| Crystal | Symmetry | Method | Remark | Mixing energy relative to NiAlPb and PdAlPb in the F4̄3m structure [meV per atom] |
|---|---|---|---|---|
| cubic Al₄Ni₃Pb₄Pd | P4̄3m | r2SCAN | doubtful | 3.352 |